Simulation summary

- ZnMgSe2 in Pca2_1, orthorhombic, 2 + 2 superlattice: DFT (PBEsol) formation enthalpy -0.93 eV/atom
- Sn2Ni3Sb2 in Cm, monoclinic: DFT (PBEsol) density ρ 8.769 g/cm³, mean nearest-neighbour distance 2.569 Å, lattice parameter along the a axis 12.12 Å, b-axis lattice constant 4.031 Å, lattice constant c 5.245 Å, conventional unit-cell parameter β 103.9 °
- AlInP2 in P-4m2, tetragonal: PBEsol+SOC (remark: doubtful: the result may have an error that comes from the set-up or the analysis) harmonic mean of the directional hole effective masses 0.268 mₑ
- AlGa3N2Sb2 in Cm, monoclinic: DFT (PBEsol) formation enthalpy -0.16 eV/atom